First-principles data

Ca-Ir-Sn compound CaIrSn [Pnma] by DFT-r2SCAN → G 32 GPa, modulus of elasticity in tension 87 GPa